Relaxed structures from a DFT study of As on O's site in ZnO (P63mc)

They can include metastable forms and reference structures, such as a clean host or a free molecule. Learned potentials proposed many of the starting structures, and made any amorphous part.

A periodic cell (AsO69Zn70, charge +1, net moment 2 μB), relaxed in HSE06:
140
Lattice="0 11.2078 -5.2115 8.0885 -8.4059 -5.2115 -8.0885 -8.4059 -5.2115" pbc="T T T"
O 0 -9.317 -13.656
O 0.004 -3.735 -13.696
Zn 0.005 -7.461 -13.002
Zn -1.598 -4.664 -13.029
Zn 1.61 -4.666 -13.037
Zn -3.217 -1.894 -13.009
Zn 0.005 -1.878 -13.049
Zn 3.228 -1.887 -13.023
O -1.619 -4.667 -11.052
O 1.618 -4.664 -11.059
O 0.002 -1.877 -11.073
O 3.246 -1.872 -11.052
O 4.862 0.944 -11.066
O -0.006 -13.023 -11.006
O -1.616 -10.252 -11.036
O 1.617 -10.259 -11.039
O -3.236 -7.463 -11.034
O 0 -7.472 -11.034
O 3.236 -7.465 -11.034
O -3.24 -1.883 -11.04
O -4.844 0.922 -11.05
O -1.607 0.934 -11.013
O 1.62 0.939 -11.018
Zn 0.017 -14.935 -10.467
Zn 1.618 -0.954 -10.453
Zn -1.649 -12.108 -10.382
Zn 1.642 -12.117 -10.392
Zn 0.002 -9.331 -10.396
Zn -1.613 -6.53 -10.421
Zn 1.612 -6.525 -10.429
Zn -3.242 -3.751 -10.419
Zn 0 -3.737 -10.429
Zn 3.238 -3.74 -10.428
Zn -1.613 -0.958 -10.446
Zn -4.846 -0.942 -10.413
Zn 4.849 -0.926 -10.423
Zn -6.462 1.824 -10.383
Zn 6.483 1.827 -10.378
Zn -3.242 1.877 -10.438
Zn 0.005 1.871 -10.394
Zn 3.253 1.885 -10.444
O 1.583 -6.52 -8.45
O -0.009 -3.73 -8.455
O 3.233 -3.741 -8.452
O 6.378 -3.58 -8.456
O -1.624 -0.968 -8.466
O 1.615 -0.965 -8.475
O 4.809 -0.87 -8.452
O -3.254 1.889 -8.462
O 3.251 1.903 -8.471
O -1.644 4.69 -8.478
O 1.643 4.693 -8.476
O -1.618 -12.136 -8.417
O 1.625 -12.134 -8.424
O -3.212 -9.35 -8.429
O 0.007 -9.337 -8.419
O 3.229 -9.34 -8.433
O -4.809 -6.559 -8.438
O -1.598 -6.528 -8.444
O 4.791 -6.539 -8.447
O -3.259 -3.752 -8.442
O -6.457 -3.657 -8.44
O -4.831 -0.905 -8.44
O -6.471 1.864 -8.421
O 0 1.871 -8.367
O 6.478 1.869 -8.421
O -4.854 4.662 -8.432
O 4.861 4.656 -8.424
Zn -1.68 0.892 -7.923
Zn 1.686 0.893 -7.929
Zn 0 3.82 -7.932
Zn -4.774 -10.372 -7.809
Zn 4.8 -10.354 -7.824
Zn -1.597 -10.275 -7.785
Zn 1.612 -10.274 -7.79
Zn -3.178 -7.479 -7.821
Zn -0.006 -7.471 -7.8
Zn 3.151 -7.47 -7.827
Zn -4.88 -4.68 -7.815
Zn -1.623 -4.658 -7.831
Zn 1.608 -4.651 -7.831
Zn 4.856 -4.655 -7.819
Zn -3.243 -1.888 -7.821
Zn 0 -1.873 -7.822
Zn 3.239 -1.878 -7.828
Zn -6.448 -1.787 -7.801
Zn 6.425 -1.737 -7.796
Zn -4.848 0.952 -7.798
Zn 4.844 0.976 -7.794
Zn -3.232 3.745 -7.812
Zn 3.229 3.75 -7.803
Zn -1.62 6.548 -7.825
Zn 1.622 6.552 -7.822
Zn 6.097 -7.704 -7.664
O 3.247 -7.458 -5.857
O -1.615 -4.657 -5.855
O 1.617 -4.655 -5.855
O 3.252 -1.87 -5.852
O -1.654 0.911 -5.916
O 1.661 0.905 -5.929
O -0.005 3.809 -5.936
O -1.621 6.562 -5.851
O -6.432 -7.506 -5.788
O -3.233 -7.468 -5.85
O 0.005 -7.475 -5.814
O 6.446 -7.489 -5.79
O -4.866 -4.674 -5.84
O 4.866 -4.669 -5.844
O -3.243 -1.868 -5.841
O 0.002 -1.856 -5.843
Zn 0.006 1.886 -5.817
O -3.221 3.736 -5.834
O 3.213 3.731 -5.825
O 1.62 6.552 -5.844
O 0.005 9.346 -5.844
Zn -4.828 -6.526 -5.186
Zn -1.624 -6.519 -5.24
Zn 1.63 -6.516 -5.238
Zn 4.83 -6.509 -5.169
Zn -3.239 -3.741 -5.235
Zn 0.001 -3.73 -5.219
Zn 3.238 -3.735 -5.228
Zn -4.85 -0.927 -5.204
Zn -1.62 -0.943 -5.232
Zn 1.63 -0.946 -5.224
Zn 4.848 -0.924 -5.198
Zn -3.232 1.875 -5.222
Zn 3.23 1.866 -5.207
Zn -1.622 4.697 -5.216
Zn 1.61 4.69 -5.211
Zn 0 7.473 -5.215
O -3.252 -3.773 -3.258
O 3.266 -3.795 -3.254
O 1.694 -1.085 -3.252
As 0 1.884 -3.31
O -0.002 -3.743 -3.242
O -1.657 -1.008 -3.245
Zn 0.011 -1.88 -2.609
Zn 1.881 0.686 -2.506
Zn -0.07 4.12 -2.511

A periodic cell (AsO69Zn70, charge +2, net moment 1 μB), relaxed in HSE06:
140
Lattice="0 11.2078 -5.2115 8.0885 -8.4059 -5.2115 -8.0885 -8.4059 -5.2115" pbc="T T T"
O 0.018 -9.336 -13.657
O 0.024 -3.713 -13.701
Zn 1.632 -4.671 -13.063
Zn 0.035 -7.469 -13.03
Zn -1.585 -4.664 -13.04
Zn -3.224 -1.876 -13.037
Zn -0.001 -1.848 -13.014
Zn 3.236 -1.784 -12.936
O -0.035 -12.904 -11.069
O -3.223 -7.474 -11.072
O -0.002 -7.463 -11.055
O 3.208 -7.473 -11.056
O -1.616 -4.697 -11.065
O 1.617 -4.677 -11.088
O -3.202 -1.942 -11.064
O -4.731 0.788 -11.098
O 1.625 -10.256 -11.043
O -1.623 -10.212 -11.045
O 0.011 -1.881 -11.041
O 3.244 -1.847 -10.981
O -1.599 0.932 -11.046
O 1.642 0.938 -10.983
O 4.882 0.98 -11.003
Zn -1.622 -0.949 -10.461
Zn -6.345 1.632 -10.457
Zn -0.109 -14.723 -10.435
Zn -1.673 -12.058 -10.414
Zn 1.612 -12.094 -10.361
Zn 0.013 -9.327 -10.413
Zn -1.607 -6.546 -10.411
Zn 1.609 -6.529 -10.419
Zn -3.214 -3.78 -10.404
Zn 0.003 -3.758 -10.448
Zn 3.231 -3.747 -10.45
Zn -4.809 -1.042 -10.417
Zn 1.607 -0.942 -10.398
Zn 4.878 -0.906 -10.427
Zn -3.225 1.84 -10.408
Zn 0.003 1.866 -10.417
Zn 3.254 1.871 -10.359
Zn 6.54 1.899 -10.44
O -0.034 -3.785 -8.472
O 3.224 -3.759 -8.472
O -1.653 -0.972 -8.484
O 4.876 -0.934 -8.455
O -6.446 1.871 -8.512
O 6.519 1.882 -8.465
O 1.62 4.685 -8.482
O 4.892 4.666 -8.474
O -1.62 -12.128 -8.437
O 1.619 -12.116 -8.394
O -3.261 -9.319 -8.442
O -0.004 -9.338 -8.431
O 3.234 -9.34 -8.422
O -1.703 -6.565 -8.428
O 1.595 -6.547 -8.442
O 4.826 -6.548 -8.432
O -6.46 -3.767 -8.436
O -3.295 -3.815 -8.424
O 6.465 -3.717 -8.444
O -4.858 -0.961 -8.447
O 1.6 -0.96 -8.395
O -3.26 1.863 -8.445
O -0.026 1.868 -8.411
O -1.627 4.68 -8.436
O 3.224 1.859 -8.299
O -4.793 4.715 -8.293
Zn -4.855 -10.313 -7.852
Zn -0.054 -1.922 -7.881
Zn 3.274 -1.898 -7.886
Zn -1.665 0.885 -7.87
Zn 1.555 0.896 -7.877
Zn 4.944 0.912 -7.88
Zn 0.011 3.771 -7.859
Zn 3.25 3.823 -7.886
Zn -1.623 -10.265 -7.814
Zn 1.614 -10.244 -7.767
Zn 4.859 -10.231 -7.775
Zn -0.025 -7.47 -7.831
Zn 3.211 -7.475 -7.8
Zn -1.638 -4.693 -7.803
Zn 1.609 -4.674 -7.841
Zn 4.851 -4.67 -7.841
Zn -6.475 -1.877 -7.801
Zn -3.254 -1.906 -7.823
Zn 6.491 -1.861 -7.805
Zn -4.857 0.904 -7.81
Zn -1.613 6.544 -7.801
Zn 1.621 6.547 -7.824
Zn -3.233 -7.529 -7.709
O -5.196 -6.734 -7.706
Zn -4.901 -4.632 -7.686
Zn -3.18 3.687 -7.741
As -6.184 -7.324 -6.222
O 0.045 -7.487 -5.85
O 6.514 -7.438 -5.857
O 1.618 -4.662 -5.865
O 4.872 -4.674 -5.86
O -0.068 -1.913 -5.904
O 3.296 -1.909 -5.904
O -3.237 -1.822 -5.852
O -1.687 0.916 -5.897
O -0.005 3.813 -5.889
O 3.224 3.763 -5.866
O 0.04 9.322 -5.865
O -3.136 -7.465 -5.751
O 3.256 -7.491 -5.811
O -1.63 -4.674 -5.827
Zn 3.24 1.88 -5.799
O -3.216 3.721 -5.792
O 1.624 6.528 -5.848
O -1.613 6.559 -5.836
O -4.789 -4.565 -5.73
O 1.573 0.913 -5.687
Zn 1.616 -1.148 -5.413
Zn -0.187 1.982 -5.386
Zn -1.493 -6.522 -5.185
Zn 1.648 -6.524 -5.247
Zn 4.869 -6.533 -5.24
Zn 0.002 -3.761 -5.217
Zn 3.253 -3.773 -5.235
Zn -3.15 -3.618 -5.15
Zn -4.861 -0.921 -5.19
Zn -1.619 -0.919 -5.214
Zn 4.844 -0.924 -5.209
Zn -3.283 1.851 -5.19
Zn -1.631 4.711 -5.195
Zn 1.613 4.681 -5.199
Zn 0.01 7.453 -5.206
Zn -4.379 -6.254 -4.912
Zn 1.438 0.821 -3.588
O 1.613 -1.07 -3.411
O -0.106 1.929 -3.388
O 3.247 -3.769 -3.264
O -0.003 -3.755 -3.248
O -3.224 -3.702 -3.185
O -1.602 -0.923 -3.237
Zn -0.005 -1.894 -2.629
Zn -1.637 0.944 -2.62
Zn -0.018 3.749 -2.611

A periodic cell (AsO69Zn70, charge +4, net moment 1 μB), relaxed in HSE06:
140
Lattice="0 11.2078 -5.2115 8.0885 -8.4059 -5.2115 -8.0885 -8.4059 -5.2115" pbc="T T T"
As 1.391 -3.804 -14.04
O -0.038 -9.486 -13.714
Zn -0.137 -7.71 -13.059
Zn -3.22 -1.856 -13.029
Zn -1.968 -4.896 -12.902
Zn 3.276 -1.674 -12.94
Zn 0.026 -1.472 -12.897
Zn 1.374 -5.611 -12.353
O 0.021 -12.992 -11.147
O -1.601 -10.254 -11.068
O 1.626 -10.232 -11.084
O -3.18 -7.458 -11.05
O 3.2 -7.46 -11.056
O 0.068 -7.416 -11.093
O -1.572 -4.674 -11.064
O -3.195 -1.861 -11.065
O -1.588 0.92 -11.055
O -4.845 0.951 -11.059
O 0.03 -1.873 -11.038
O 3.206 -1.874 -11.024
O 1.614 0.925 -11.032
O 4.827 0.925 -11.04
O 1.591 -4.763 -10.769
Zn 1.62 -12.08 -10.459
Zn -4.835 -0.954 -10.466
Zn 6.452 1.846 -10.46
Zn -1.614 -12.12 -10.449
Zn 0.007 -9.337 -10.435
Zn -1.563 -6.554 -10.385
Zn -3.216 -3.704 -10.419
Zn 3.232 -3.717 -10.364
Zn -1.619 -0.924 -10.384
Zn 4.852 -0.936 -10.412
Zn -6.476 1.72 -10.414
Zn -3.208 1.825 -10.427
Zn 3.223 1.846 -10.36
Zn -0.025 -3.7 -10.334
Zn 1.634 -0.904 -10.328
Zn 0.01 1.84 -10.345
Zn 1.659 -6.738 -10.1
O -4.975 4.814 -8.565
O -1.599 -12.135 -8.468
O 1.654 -12.059 -8.465
O -3.235 -9.348 -8.462
O -0.001 -9.33 -8.461
O 4.795 -6.527 -8.458
O -3.185 -3.754 -8.465
O 6.401 -3.763 -8.501
O -6.436 -3.725 -8.521
O -4.813 -1.014 -8.492
O -6.497 1.551 -8.458
O 6.474 1.823 -8.464
O 3.258 -9.311 -8.446
O -4.802 -6.517 -8.421
O -1.578 -6.543 -8.436
O -0.006 -3.72 -8.394
O 3.214 -3.736 -8.411
O 4.833 -0.956 -8.446
O -1.608 -0.914 -8.427
O 1.614 -0.9 -8.37
O -3.263 1.859 -8.447
O -0.001 1.866 -8.363
O 3.222 1.863 -8.373
O -1.683 4.663 -8.43
O 1.579 4.679 -8.426
O 4.861 4.675 -8.447
O 1.61 -6.575 -8.23
Zn -3.178 -7.5 -7.871
Zn -4.832 -4.61 -7.889
Zn -6.448 -1.872 -7.851
Zn 1.623 6.558 -7.85
Zn -4.833 -10.293 -7.83
Zn 4.853 -10.267 -7.803
Zn -1.627 -10.237 -7.818
Zn 1.64 -10.165 -7.787
Zn -1.601 -4.686 -7.784
Zn 1.605 -4.654 -7.763
Zn 4.817 -4.677 -7.797
Zn -3.196 -1.902 -7.829
Zn -0.006 -1.856 -7.788
Zn 3.222 -1.88 -7.796
Zn 6.414 -1.928 -7.826
Zn -4.763 0.781 -7.811
Zn -1.623 0.935 -7.783
Zn 4.809 0.87 -7.812
Zn -3.222 3.683 -7.81
Zn -0.03 3.755 -7.809
Zn 3.177 3.759 -7.843
Zn -1.619 6.545 -7.838
Zn -0.036 -7.511 -7.706
Zn 3.262 -7.494 -7.698
Zn 1.606 0.949 -7.706
Zn 8 -6.474 -6.091
O -3.177 -7.523 -5.873
O 6.434 -7.508 -5.898
O -4.858 -4.603 -5.896
O -3.237 -1.85 -5.86
O -3.306 3.745 -5.88
O 3.274 3.762 -5.863
O -1.652 6.54 -5.871
O 1.628 6.561 -5.875
O 0.003 -7.509 -5.756
O -1.634 -4.69 -5.817
O 1.622 -4.666 -5.795
O 4.878 -4.675 -5.829
O -0.013 -1.877 -5.822
O 3.258 -1.875 -5.827
O -1.645 0.956 -5.789
O -0.022 3.754 -5.811
O -0.012 9.34 -5.848
O 3.248 -7.493 -5.747
O 1.617 0.953 -5.649
Zn -4.619 -6.419 -5.48
Zn 3.325 1.92 -5.255
Zn -1.674 4.686 -5.262
Zn 1.634 4.698 -5.286
Zn -0.016 7.428 -5.27
O -6.543 -7.338 -5.238
Zn -1.579 -6.541 -5.186
Zn 1.618 -6.534 -5.197
Zn 4.86 -6.528 -5.213
Zn -3.212 -3.692 -5.225
Zn -0.007 -3.749 -5.205
Zn 3.251 -3.748 -5.205
Zn 1.622 -1.02 -5.245
Zn -4.837 -0.943 -5.208
Zn -1.622 -0.943 -5.23
Zn 4.866 -0.937 -5.225
Zn -3.283 1.889 -5.215
Zn -0.058 1.913 -5.235
O -3.227 -3.715 -3.255
O -1.62 -0.969 -3.255
O -0.008 -3.742 -3.234
O 3.261 -3.743 -3.231
O 1.62 -0.967 -3.225
Zn 1.66 0.918 -3.177
O -0.009 1.875 -3.031
Zn -1.753 0.863 -2.717
Zn -0.003 3.904 -2.75
Zn -0.013 -1.89 -2.62

A periodic cell (AsO69Zn70, charge +5), relaxed in HSE06:
140
Lattice="0 11.2078 -5.2115 8.0885 -8.4059 -5.2115 -8.0885 -8.4059 -5.2115" pbc="T T T"
O 0.116 -9.248 -13.785
O 0.018 -3.732 -13.638
Zn -3.159 -1.908 -13.134
Zn -1.615 -4.674 -12.996
Zn 1.618 -4.699 -13.028
Zn 0.028 -1.847 -12.952
Zn 3.207 -1.847 -12.953
Zn -0.091 -7.385 -12.836
O 0.026 -13.062 -11.088
O -1.566 -10.242 -11.084
O -3.175 -7.478 -11.08
O 1.618 -4.69 -11.062
O -3.117 -1.92 -11.143
O 1.618 -10.29 -11.039
O -1.573 -4.708 -11.045
O 0.031 -1.868 -10.986
O 3.205 -1.868 -10.986
O -1.687 0.944 -11.035
O 1.618 0.908 -10.96
O 4.922 0.944 -11.035
O -5.137 1.12 -11.031
O 0.008 -7.496 -10.942
O 3.228 -7.496 -10.942
Zn -4.722 -1.338 -10.464
Zn -1.6 -12.083 -10.441
Zn 1.617 -12.139 -10.367
Zn 1.618 -6.521 -10.358
Zn -3.156 -3.787 -10.432
Zn 0.027 -3.753 -10.406
Zn 3.208 -3.752 -10.406
Zn -1.575 -0.917 -10.425
Zn 4.81 -0.917 -10.425
Zn -3.24 1.901 -10.386
Zn -0.018 1.856 -10.416
Zn 3.254 1.856 -10.416
Zn 6.476 1.901 -10.386
Zn -0.29 -14.735 -10.282
Zn 0.031 -9.358 -10.34
Zn -1.597 -6.543 -10.349
Zn 1.618 -0.939 -10.304
Zn -6.47 0.276 -9.502
O -4.97 -0.843 -8.575
O -1.568 -12.134 -8.466
O -3.223 -9.34 -8.453
O -4.798 -6.505 -8.541
O -6.471 -3.74 -8.497
O -3.261 -3.69 -8.469
O 6.496 -3.689 -8.469
O -1.669 -0.927 -8.456
O 4.904 -0.927 -8.456
O -3.256 1.874 -8.452
O 6.491 1.873 -8.451
O -1.666 4.645 -8.507
O 4.902 4.645 -8.507
O 1.618 4.66 -8.466
O 1.618 -12.14 -8.415
O 0.015 -9.352 -8.386
O 3.22 -9.352 -8.386
O -1.623 -6.529 -8.394
O 1.618 -6.53 -8.399
O 4.858 -6.529 -8.394
O -0.011 -3.749 -8.429
O 3.247 -3.749 -8.429
O -0.016 1.868 -8.415
O 3.251 1.868 -8.415
O -4.871 4.674 -8.427
O -6.471 1.796 -8.323
O 1.618 -0.927 -8.244
Zn -4.728 -10.367 -7.968
Zn -4.851 -4.665 -7.85
Zn -0.089 -1.906 -7.853
Zn 3.325 -1.906 -7.853
Zn 1.618 1.009 -7.856
Zn -0.026 3.767 -7.89
Zn 3.261 3.767 -7.89
Zn -1.694 6.498 -7.923
Zn 1.617 6.502 -7.882
Zn -1.59 -10.28 -7.8
Zn 4.825 -10.28 -7.8
Zn -3.234 -7.467 -7.847
Zn 0.009 -7.473 -7.804
Zn 3.226 -7.473 -7.804
Zn -1.643 -4.654 -7.815
Zn 1.618 -4.667 -7.804
Zn 4.878 -4.655 -7.815
Zn -3.265 -1.846 -7.822
Zn 6.501 -1.846 -7.821
Zn -1.636 0.933 -7.841
Zn 4.872 0.933 -7.84
Zn -3.238 3.732 -7.785
Zn 1.618 -10.288 -7.734
Zn -6.471 -1.959 -7.74
Zn -4.761 1.021 -7.625
As -6.471 -8.936 -6.109
O -3.298 -7.49 -5.87
O 6.533 -7.49 -5.87
O -4.88 -4.656 -5.877
O -3.288 -1.836 -5.873
O -1.678 0.928 -5.869
O -0.033 3.802 -5.9
O 3.268 3.802 -5.899
O -1.736 6.487 -5.932
O 1.617 6.565 -5.856
O -0.007 -7.497 -5.825
O 3.243 -7.497 -5.825
O -1.668 -4.669 -5.833
O 1.618 -4.674 -5.82
O 4.903 -4.669 -5.833
O -0.047 -1.885 -5.814
O 3.282 -1.885 -5.813
Zn 1.618 -0.973 -5.798
O -3.28 3.698 -5.834
O 0.285 9.525 -5.819
O 1.618 0.959 -5.656
Zn -0.14 1.95 -5.351
Zn 3.375 1.95 -5.35
Zn -1.604 -6.553 -5.272
Zn 4.839 -6.553 -5.272
Zn -0.018 -3.784 -5.254
Zn 3.253 -3.784 -5.253
Zn 1.617 4.594 -5.252
Zn -0.131 7.07 -5.253
Zn 1.618 -6.561 -5.242
Zn -3.254 -3.677 -5.229
Zn -1.671 -0.919 -5.24
Zn 4.906 -0.919 -5.24
Zn -1.698 4.62 -5.22
Zn -4.563 -6.33 -5.071
Zn -4.884 -0.952 -5.129
Zn -3.256 1.863 -5.138
Zn 1.617 1.036 -3.475
O -3.286 -3.728 -3.254
O -0.056 1.901 -3.331
O -0.013 -3.775 -3.233
O 3.248 -3.775 -3.233
O -1.63 -0.934 -3.243
Zn -0.124 -1.961 -2.757
O 1.618 -0.812 -2.682
Zn -1.619 0.939 -2.636
Zn -0.003 3.741 -2.639

A periodic cell (AsO69Zn70, charge +5), relaxed in HSE06:
140
Lattice="0 11.2078 -5.2115 8.0885 -8.4059 -5.2115 -8.0885 -8.4059 -5.2115" pbc="T T T"
As 1.557 -4.386 -13.908
O 0.001 -9.508 -13.744
Zn -0.334 -7.857 -13.032
Zn -2.138 -4.847 -12.976
Zn -3.233 -1.811 -13.036
Zn 3.238 -1.782 -12.979
Zn 0.01 -1.505 -12.893
Zn 0.277 -5.605 -12.008
Zn -0.052 -14.882 -11.209
O -1.413 -4.746 -11.187
O 0.032 -12.998 -11.132
O -1.58 -10.239 -11.093
O 1.639 -10.239 -11.087
O -3.197 -7.475 -11.078
O 3.248 -7.482 -11.063
O 0.037 -7.397 -11.144
O -3.177 -1.86 -11.067
O -1.581 0.933 -11.069
O 1.621 0.921 -11.054
O 3.205 -1.894 -11.049
O 0.021 -1.833 -11.026
O 4.839 0.916 -11.023
O -4.821 0.954 -11.047
O 1.553 -4.729 -10.892
Zn -1.606 -12.118 -10.463
Zn 1.637 -12.098 -10.464
Zn -4.818 -0.944 -10.452
Zn -6.461 1.732 -10.538
Zn 6.449 1.848 -10.471
Zn 0.035 -9.375 -10.418
Zn 3.217 -3.752 -10.424
Zn -3.202 -3.683 -10.425
Zn 4.848 -0.965 -10.439
Zn -1.615 -0.889 -10.371
Zn -3.18 1.848 -10.42
Zn 0.024 1.849 -10.365
Zn 3.221 1.851 -10.391
Zn -1.658 -6.608 -10.314
Zn 1.659 -0.895 -10.338
Zn 1.806 -6.602 -10.188
Zn 0.057 -3.587 -10.247
O -1.598 -12.136 -8.48
O 1.63 -12.146 -8.482
O -3.218 -9.34 -8.477
O 0.015 -9.333 -8.472
O 6.433 -3.794 -8.505
O -6.406 -3.721 -8.52
O -3.169 -3.711 -8.491
O 3.214 -3.748 -8.456
O 4.859 -0.964 -8.46
O -4.855 -0.866 -8.474
O -3.232 1.862 -8.453
O -4.907 4.637 -8.544
O 4.761 4.736 -8.496
O 3.25 -9.346 -8.449
O 4.806 -6.55 -8.446
O -4.782 -6.51 -8.439
O -1.579 -6.525 -8.416
O -1.607 -0.911 -8.419
O 1.625 -0.907 -8.379
O 0.01 1.863 -8.383
O 3.221 1.873 -8.396
O 6.502 1.864 -8.433
O -6.463 2.256 -8.395
O -1.661 4.658 -8.435
O 1.553 4.692 -8.44
O 1.622 -6.561 -8.31
O -0.001 -3.705 -8.348
Zn -4.799 -4.612 -7.886
Zn 3.119 3.761 -7.858
Zn 1.627 6.562 -7.859
Zn -4.812 -10.28 -7.835
Zn 4.84 -10.302 -7.796
Zn -1.613 -10.236 -7.825
Zn 1.642 -10.228 -7.807
Zn -3.179 -7.504 -7.842
Zn -1.604 -4.659 -7.757
Zn 1.622 -4.661 -7.758
Zn 4.818 -4.686 -7.832
Zn 6.414 -1.98 -7.846
Zn -6.404 -1.88 -7.844
Zn 3.227 -1.9 -7.817
Zn -3.23 -1.839 -7.832
Zn -4.798 0.948 -7.788
Zn -1.607 0.938 -7.776
Zn 4.762 0.851 -7.832
Zn -3.194 3.681 -7.794
Zn -0.032 3.742 -7.805
Zn -1.626 6.532 -7.847
Zn 0.002 -7.501 -7.742
Zn 3.246 -7.517 -7.734
Zn -0.003 -1.827 -7.75
Zn 1.603 0.941 -7.716
O -3.169 -7.509 -5.87
O 6.453 -7.497 -5.854
O -4.835 -4.598 -5.901
O 4.882 -4.65 -5.859
O -3.226 -1.853 -5.867
O -3.277 3.725 -5.86
O 3.331 3.755 -5.882
O -1.641 6.522 -5.874
O 1.666 6.549 -5.878
O 0.014 -7.506 -5.794
O 3.241 -7.493 -5.781
O -1.624 -4.685 -5.803
O 1.628 -4.667 -5.798
O -0.001 -1.87 -5.791
O 3.258 -1.874 -5.845
O -1.61 0.943 -5.784
O 0.016 3.742 -5.806
O -0.005 9.327 -5.81
O 1.629 0.947 -5.667
Zn -4.613 -6.403 -5.446
O -6.481 -7.377 -5.274
Zn 4.838 -6.503 -5.271
Zn 3.309 1.911 -5.258
Zn -1.647 4.665 -5.265
Zn 1.665 4.686 -5.286
Zn 0.003 7.391 -5.315
Zn -1.561 -6.544 -5.189
Zn 1.616 -6.535 -5.208
Zn -3.2 -3.687 -5.211
Zn 0.004 -3.748 -5.195
Zn 3.253 -3.743 -5.215
Zn -4.822 -0.95 -5.206
Zn 1.637 -1.011 -5.225
Zn 4.867 -0.961 -5.237
Zn -1.62 -0.946 -5.207
Zn -3.231 1.875 -5.201
Zn -0.036 1.904 -5.211
O -3.259 -3.755 -3.243
O -0.012 -3.737 -3.218
O 3.251 -3.718 -3.24
O -1.633 -0.975 -3.225
O 1.626 -0.957 -3.188
Zn 1.679 0.929 -3.132
O 0.008 1.866 -3.013
Zn -1.728 0.865 -2.683
Zn 0.031 3.878 -2.734
Zn -0.019 -1.89 -2.621

A periodic cell (AsO69Zn70, charge +4, net moment 1 μB), relaxed in HSE06:
140
Lattice="0 11.2078 -5.2115 8.0885 -8.4059 -5.2115 -8.0885 -8.4059 -5.2115" pbc="T T T"
O 0.115 -9.249 -13.782
O 0.019 -3.734 -13.641
Zn -3.16 -1.908 -13.135
Zn -1.615 -4.675 -12.999
Zn 1.618 -4.702 -13.028
Zn 0.028 -1.849 -12.955
Zn 3.208 -1.848 -12.954
Zn -0.091 -7.39 -12.839
O 0.027 -13.061 -11.089
O -1.567 -10.242 -11.084
O -3.175 -7.479 -11.08
O 1.617 -4.69 -11.062
O -3.115 -1.921 -11.147
O 1.618 -10.29 -11.038
O -1.572 -4.708 -11.047
O 0.031 -1.868 -10.989
O 3.204 -1.868 -10.988
O -1.686 0.943 -11.038
O 1.618 0.908 -10.965
O 4.921 0.943 -11.037
O -5.137 1.128 -11.033
O 0.008 -7.495 -10.943
O 3.226 -7.495 -10.944
Zn -4.72 -1.334 -10.465
Zn -1.6 -12.085 -10.443
Zn 1.618 -12.139 -10.369
Zn -1.597 -6.543 -10.351
Zn 1.618 -6.521 -10.359
Zn -3.156 -3.785 -10.432
Zn 0.026 -3.751 -10.407
Zn 3.208 -3.752 -10.407
Zn -1.575 -0.917 -10.426
Zn 4.809 -0.918 -10.424
Zn -3.243 1.897 -10.388
Zn -0.018 1.854 -10.417
Zn 3.254 1.854 -10.416
Zn 6.477 1.898 -10.387
Zn -0.288 -14.737 -10.287
Zn 0.03 -9.358 -10.343
Zn 1.617 -0.938 -10.303
Zn -6.473 0.275 -9.509
O -4.966 -0.843 -8.572
O -1.567 -12.137 -8.468
O -3.222 -9.341 -8.454
O -4.796 -6.506 -8.541
O -6.47 -3.741 -8.497
O -3.257 -3.692 -8.469
O 6.494 -3.691 -8.469
O -1.667 -0.929 -8.458
O 4.903 -0.928 -8.456
O -3.255 1.873 -8.453
O 6.492 1.873 -8.452
O -1.666 4.644 -8.51
O 4.902 4.643 -8.509
O 1.618 4.658 -8.47
O 1.618 -12.143 -8.417
O 0.016 -9.353 -8.389
O 3.221 -9.354 -8.388
O -1.621 -6.53 -8.396
O 1.618 -6.532 -8.4
O 4.858 -6.531 -8.396
O -0.01 -3.75 -8.431
O 3.246 -3.75 -8.431
O -0.015 1.867 -8.418
O 3.251 1.867 -8.417
O -4.872 4.672 -8.428
O -6.471 1.796 -8.327
O 1.618 -0.928 -8.247
Zn -4.728 -10.368 -7.961
Zn -4.85 -4.665 -7.852
Zn -0.087 -1.906 -7.853
Zn 3.323 -1.906 -7.852
Zn -0.025 3.765 -7.89
Zn 3.261 3.766 -7.891
Zn -1.692 6.498 -7.923
Zn 1.618 6.5 -7.881
Zn -1.59 -10.283 -7.802
Zn 4.827 -10.282 -7.802
Zn -3.233 -7.468 -7.849
Zn 0.01 -7.475 -7.806
Zn 3.227 -7.475 -7.805
Zn -1.642 -4.655 -7.815
Zn 1.618 -4.668 -7.804
Zn 4.878 -4.656 -7.815
Zn -3.267 -1.845 -7.823
Zn 6.502 -1.845 -7.822
Zn -1.636 0.931 -7.842
Zn 4.871 0.931 -7.841
Zn 1.618 1.008 -7.85
Zn -3.237 3.73 -7.787
Zn 1.618 -10.29 -7.737
Zn -6.469 -1.958 -7.742
Zn -4.761 1.015 -7.629
As -6.471 -8.925 -6.109
O -3.298 -7.492 -5.872
O 6.532 -7.492 -5.871
O -4.879 -4.657 -5.877
O -3.286 -1.837 -5.873
O -1.679 0.927 -5.87
O -0.034 3.803 -5.901
O 3.27 3.802 -5.901
O -1.739 6.485 -5.934
O 1.618 6.564 -5.859
O -0.007 -7.498 -5.828
O 3.242 -7.498 -5.828
O -1.667 -4.671 -5.834
O 1.617 -4.676 -5.822
O 4.901 -4.671 -5.834
O -0.047 -1.887 -5.815
O 3.282 -1.886 -5.815
Zn 1.617 -0.973 -5.791
O -3.283 3.698 -5.835
O 0.284 9.536 -5.822
O 1.618 0.961 -5.658
Zn 3.375 1.95 -5.351
Zn -0.141 1.951 -5.35
Zn -1.605 -6.555 -5.274
Zn 4.839 -6.555 -5.274
Zn -0.018 -3.785 -5.252
Zn 3.253 -3.784 -5.253
Zn 1.618 4.596 -5.254
Zn 1.617 -6.563 -5.244
Zn -3.253 -3.678 -5.231
Zn -1.67 -0.92 -5.239
Zn 4.904 -0.921 -5.239
Zn -1.699 4.619 -5.221
Zn -0.132 7.059 -5.248
Zn -4.563 -6.331 -5.072
Zn -4.882 -0.952 -5.132
Zn -3.256 1.862 -5.14
Zn 1.617 1.036 -3.48
O -3.285 -3.731 -3.256
O -0.056 1.902 -3.33
O -0.012 -3.774 -3.234
O 3.248 -3.775 -3.235
O -1.629 -0.935 -3.243
Zn -0.122 -1.96 -2.751
O 1.619 -0.808 -2.682
Zn -1.618 0.938 -2.636
Zn -0.002 3.742 -2.641
